{"formula": "CuInSn", "sg": "I4mm", "xc": "rev-vdW-DF2", "calculated energy gap [eV]": 0.0}
{"formula": "zincblende Si0.5Ge0.5", "case": "under biaxial strain of -0.8% in the (110) plane", "xc": "GFN1-xTB (tight binding)", "calculated energy gap [eV]": 0.2, "experiment": "Si0.5Ge0.5 (alloy, amorphous): optical gap 1.43 eV (film, hydrogenated a-Si,Ge:H, about 50 at.% Ge, magnetron sputtered, Tauc plot)"}
{"formula": "rock-salt BaS", "sg": "Fm-3m", "case": "at 1.5 GPa", "xc": "GW (G0W0@LDA)", "calculated energy gap [eV]": 3.6, "experiment": "BaS (Fm-3m) at ambient pressure: band gap 4.0 eV"}
{"formula": "Cu2TlInSe4", "sg": "I-4", "case": "uniaxial strain ε = +1.2% along [001]", "xc": "GGA-PBEsol", "calculated energy gap [eV]": 0.0}